- Ru(0001) (clean surface), trihydrido(trimethylamine)aluminium adsorbed on a full inhibitor layer of aniline (bound by aniline → C6H6N* + ½ H2; 1.9 per nm²), cell footprint 1.57 nm²: optB88-vdW//r²SCAN+rVV10 (remark: not checked against measurements) molecular adsorption energy, E(surface + molecule) − E(surface) − E(molecule) -3.09 eV
- amorphous SiO2 with 4.1×10¹⁴ OH/cm², H2O adsorbed on a full inhibitor layer of (dimethylamino)trimethylsilane (bound by SiMe3(NMe2) + H* → SiC3H9* + C2H7N; 2.8 per nm²), cell footprint 1.45 nm²: rev-vdW-DF2//r²SCAN+rVV10 (remark: r2SCAN+rVV10 missed its lab check on layers' densities and losses; one patch of a glass that a learned potential made; the slab has a lower form) molecular adsorption energy, E(surface + molecule) − E(surface) − E(molecule) -0.48 eV
- amorphous HfO2 with 6.7×10¹⁴ OH/cm², H2O adsorbed on a full inhibitor layer of ethanethiol (bound by EtSH + OH* → C2H5S* + H2O; 3.3 per nm²), cell footprint 1.19 nm²: ωB97M-V//r²SCAN+rVV10 (remark: r2SCAN+rVV10 missed its lab check on layers' densities and losses; one patch of a glass that a learned potential made; the reference surface relaxed to a lower form) molecular adsorption energy, E(surface + molecule) − E(surface) − E(molecule) -0.76 eV
- clean TiN(100), tricarbonyl(1,3-cyclohexadiene)ruthenium adsorbed on a full inhibitor layer of bis(dimethylamino)dimethylsilane (bound by SiMe2(NMe2)2 → SiC4H12N* + C2H6N*; 1.1 per nm²), less one molecule per cell,, cell footprint 1.78 nm²: r²SCAN+rVV10 (remark: not checked against measurements) molecular adsorption energy, E(surface + molecule) − E(surface) − E(molecule) -1.12 eV
- bare W(110), (cyclopentadienyl)tris(dimethylamido)hafnium adsorbed on a full inhibitor layer of butyl(dimethylamino)dimethylsilane (bound by SiMe2(nBu)(NMe2) → SiC8H20N* + ½ H2; 2.0 per nm²), less one molecule per cell,, 1.48 nm² cell: r²SCAN+rVV10 (remark: not checked against measurements; it binds more strongly between the inhibitors) molecular adsorption energy, E(surface + molecule) − E(surface) − E(molecule) -0.98 eV
- a-Si3N4 slab terminated by NH2 (4.3 nm⁻²) and NH (4.3 nm⁻²), tetrakis(dimethylamido)hafnium adsorbed on a full inhibitor layer of dichlorodimethylsilane (bound by SiMe2Cl2 + H* → SiC2H6Cl* + HCl; 2.6 per nm²), cell footprint 1.16 nm²: HSE06-D3(BJ)//r²SCAN+rVV10 (remark: not checked against measurements; one patch of a glass that a learned potential made; the slab has a lower form) molecular adsorption energy, E(surface + molecule) − E(surface) − E(molecule) -0.82 eV
- Mo(110) (clean surface), MoCl5 adsorbed on a full inhibitor layer of pyridine (bound by pyridine → C5H4N* + ½ H2; 4.6 per nm²), cell footprint 1.54 nm²: optB88-vdW//r²SCAN+rVV10 (remark: not checked against measurements; the adsorbed precursor is ionized, so this holds only at about one per cell) molecular adsorption energy, E(surface + molecule) − E(surface) − E(molecule) -2.28 eV
- amorphous Al2O3 with 7.2×10¹⁴ OH/cm², tetrakis(dimethylamido)molybdenum adsorbed on a full inhibitor layer of aniline (bound by aniline + OH* → C6H6N* + H2O; 4.5 per nm²), cell footprint 1.11 nm²: rev-vdW-DF2//r²SCAN+rVV10 (remark: not checked against measurements; one patch of a glass that a learned potential made; the slab has a lower form) molecular adsorption energy, E(surface + molecule) − E(surface) − E(molecule) -0.58 eV
- Cu(111) (clean surface), methoxo(methyl)bis(methylcyclopentadienyl)hafnium adsorbed on a full inhibitor layer of butylphosphonic acid (bound by BuPO3H2 → PC4H10O3* + ½ H2; 5.4 per nm²), less one molecule per cell,, cell footprint 1.48 nm²: r²SCAN+rVV10 (remark: not checked against measurements; the reference layer relaxed to a lower form) molecular adsorption energy, E(surface + molecule) − E(surface) − E(molecule) -0.61 eV
- model native oxide of Mo: a-MoO3, 4.1 OH nm⁻², trichloro(cyclopentadienyl)hafnium adsorbed, cell footprint 1.46 nm²: optB88-vdW//r²SCAN+rVV10 (remark: not checked against measurements; one patch of a glass that a learned potential made) molecular adsorption energy, E(surface + molecule) − E(surface) − E(molecule) -1.21 eV
- hydroxylated monoclinic ZrO2(-111), with 4.5 bridging OH per nm², tricarbonyl(trimethylenemethane)ruthenium adsorbed on a full inhibitor layer of trimethoxy(propyl)silane (bound by Si(nPr)(OMe)3 + H* → SiC5H13O2* + CH4O; 2.3 per nm²), 1.33 nm² cell: r²SCAN+rVV10 (remark: not checked against measurements; includes a rearrangement of the surface) molecular adsorption energy, E(surface + molecule) − E(surface) − E(molecule) -0.52 eV